First-principles data

When Au$_2$AgIn$_2$ in Pmmn, orthorhombic is calculated with hybrid DFT (HSE06) (remark: doubtful: it includes the strain energy of another functional's geometry), the formation energy per atom is -0.17 eV atom⁻¹.
When MoSn$_4$S$_{10}$ in C2/m, monoclinic is calculated with DFT (LDA) (remark: doubtful: it includes the strain energy of another functional's geometry), the formation energy per atom is -0.48 eV atom⁻¹.
We ran r2SCAN+rVV10 on LuSb5TeO12 in P1 (remark: doubtful: it includes the strain energy of another functional's geometry) and found that its formation energy per atom is -1.73 eV atom⁻¹.
We ran SevenNet-0+D3(BJ) (machine-learned potential) on BaSn$_2$O$_3$ in Imma, orthorhombic (remark: doubtful: it relaxed to a cell whose proportions differ from the given one's by over 8%) and found that its formation energy per atom is -1.89 eV atom⁻¹.